{"compound": "Y3PSb2", "space_group": "P-3m1", "system": "+1.5% biaxial strain in (0001), no Poisson relaxation", "method": "LAK", "density of states within about 0.2 eV of the Fermi level [states/eV per atom]": 0.115}
{"compound": "BiTi2Hf2Sb", "space_group": "I4mm", "method": "vdW-DF-cx", "density of states within about 0.2 eV of the Fermi level [states/eV per atom]": 0.636}
{"compound": "Al5N3As2", "space_group": "I4/mmm", "method": "r²SCAN", "density of states within about 0.2 eV of the Fermi level [states/eV per atom]": 0.119}
{"compound": "full-Heusler SnRh2Zr", "method": "WC", "density of states within about 0.2 eV of the Fermi level [states/eV per atom]": 0.932, "mean Fermi velocity [10⁵ m/s]": 2.918}
{"compound": "Ni2RuAgC", "space_group": "P4/mmm", "method": "LAK", "density of states within about 0.2 eV of the Fermi level [states/eV per atom]": 1.060}
{"compound": "Zr5Se4", "space_group": "I4/m", "method": "LAK", "density of states within about 0.2 eV of the Fermi level [states/eV per atom]": 0.621}
{"compound": "ScHfAu4Si2", "space_group": "Amm2", "method": "r2SCAN+SOC", "density of states within about 0.2 eV of the Fermi level [states/eV per atom]": 0.273}
{"compound": "IrTi5", "space_group": "P4/mmm", "method": "optB88-vdW", "density of states within about 0.2 eV of the Fermi level [states/eV per atom]": 1.281}